formula	system	functional	remark	energy relative to the rutile phase [meV per formula unit]
anatase TiO2 with 2 Al for Ti and 1 O vacancy in 16 formula units	lowest arrangement found, stress-free	GGA-PBEsol	the same calculation in r2SCAN+rVV10 missed its lab check; these methods wrongly put other TiO2 phases below rutile	-24.5